AM05 predicts that a (11-20)-oriented CsGaBiH surface (P3m1, trigonal) (thickness t = 6.8 Å) has an ionization energy of 3.28 eV. SOGGA predicts that a (110)-oriented Pb4GeSe5 surface (I4, tetragonal) (thickness t = 13.4 Å) has an ionization energy of 4.40 eV. HISS+SOC gives a (001)-oriented scheelite lutetium lithium fluoride surface (thickness t = 10.5 Å) an ionization energy of 11.24 eV. r2SCAN+rVV10 predicts that a (100)-oriented La2TaN3O surface (Immm, orthorhombic) (thickness t = 4.0 Å) has an ionization energy of 3.04 eV. TM predicts that a (100)-oriented Cs2SnCl2At2 surface (I4/mmm, tetragonal) (thickness t = 8.3 Å) has an ionization energy of 4.63 eV. DFT (LDA) predicts that a (100)-oriented Cs2NbSeCl5 surface (I4mm, tetragonal) (thickness t = 10.9 Å) has an ionization energy of 6.42 eV. DFT-r2SCAN predicts that a (11-20)-oriented Ba4SSe3 surface (R-3m, rhombohedral) (thickness t = 9.2 Å) has an ionization energy of 4.07 eV. DFT-r2SCAN gives the (100) surface of Li2RaSiS4 (I-42m) (13.2 Å film) an ionization energy of 6.06 eV. rev-vdW-DF2 predicts that a sheet of Hf2S3Se (P-3m1) (1 layer) has an ionization energy of 6.27 eV. HISS gives a (110)-oriented BaCuAs surface (I41md, tetragonal) (thickness t = 6.2 Å) an ionization energy of 3.63 eV. DFT-r2SCAN gives a (11-20)-oriented BaBePH surface (P3m1, trigonal) (thickness t = 9.9 Å) an ionization energy of 3.69 eV. DFT-HSE06 predicts that a (010)-oriented KGa surface (Pnma, orthorhombic) (thickness t = 8.9 Å) (remark: doubtful: the k-points may have missed a band edge, or a crossing of bands) has an ionization energy of 2.40 eV. HSE03+SOC gives the (010) surface of Cs2NaVO4 (P21/m) (15.3 Å film) an ionization energy of 5.97 eV. TASK gives a (11-20)-oriented MgPbSnSe3 surface (P3m1, trigonal) (thickness t = 8.3 Å) an ionization energy of 4.91 eV. HSEsol predicts that a (11-20)-oriented YLuO3 surface (R3c, rhombohedral) (thickness t = 11.4 Å) has an ionization energy of 6.57 eV. optB86b-vdW gives a sheet of ZrSnS4 (P21/m) (1 layer) an ionization energy of 6.74 eV. DFT-r2SCAN predicts that a (001)-oriented Li4SeO5 surface (C2/c, monoclinic) (thickness t = 11.6 Å) has an ionization energy of 5.71 eV. DFT (LDA) predicts that the (100) surface of In2AlNAs2 (I-4m2) (5.9 Å film) has an ionization energy of 4.84 eV. DFT-HSE06 predicts that a (100)-oriented Ba4SbTe2Br surface (I4/mmm, tetragonal) (thickness t = 10.3 Å) has an ionization energy of 3.49 eV. DFT-HSE06 gives the (100) surface of BeZnS2 (Pna21) (6.2 Å film) an ionization energy of 6.94 eV. DFT-HSE06 gives a (10-10)-oriented GaBiTe2 surface (R-3m, rhombohedral) (thickness t = 7.6 Å) an ionization energy of 4.84 eV. HISS+SOC predicts that a thin (100)-oriented layer of TlHBr2 (thickness: approx. 7 Å, indexing: ordered cell) has an ionization energy of 6.81 eV. r2SCAN+D3(BJ)-ATM predicts that a (001)-oriented KAuS3 surface (C2/c, monoclinic) (thickness t = 6.9 Å) has an ionization energy of 4.92 eV. LDA+SOC gives a sheet of RhTeBr (P3m1) (2 layers) (remark: doubtful) an ionization energy of 4.69 eV. DFT (LDA) predicts that the (110) surface of K5AuCl4 (C2/m) (12.6 Å film) has an ionization energy of 5.45 eV. sX-LDA predicts that a (100)-oriented Ga5As4Sb surface (I-4, tetragonal) (thickness t = 13.6 Å) has an ionization energy of 5.03 eV. r2SCAN+rVV10 gives a 2D slab of TeAsCl (P63mc, hexagonal) (1-layer slab) (remark: doubtful) an ionization energy of 7.26 eV. DFT-r2SCAN predicts that the (11-20) surface of KMg2Cd2As3 (R-3m) (8.8 Å film) has an ionization energy of 4.61 eV. DFT-r2SCAN predicts that a (11-20)-oriented SrBi2O6 surface (P-31m, trigonal) (thickness t = 11.2 Å) has an ionization energy of 7.25 eV. SCAN+rVV10 gives a (100)-oriented CsSrBi surface (P4/nmm, tetragonal) (thickness t = 11.4 Å) an ionization energy of 2.96 eV. DFT (LDA) gives a (100)-oriented Rb2HgGeSe4 surface (I-4, tetragonal) (thickness t = 15.5 Å) an ionization energy of 5.40 eV. BEEF-vdW gives the (001) surface of ferberite (FeWO4) (P2/c) (9.8 Å film) an ionization energy of 5.99 eV.